Al₂₆Ga₂₂N₄₈ doped with tin / HSE (32% exact exchange) / ΔE vs. unstrained binaries 11 meV per cation
Al₂₆Ga₁₈B₄N₄₈ doped with carbon / HSE (32% exact exchange) / ΔE vs. unstrained binaries 161 meV per cation
Al₁₈Ga₃₀N₄₈ doped with germanium / HSE (32% exact exchange) / ΔE vs. unstrained binaries 9 meV per cation
carbon-doped Al₁₆Ga₃₂N₄₈ subjected to +0.1% strain / HSE (32% exact exchange) / ΔE vs. unstrained binaries 8 meV per cation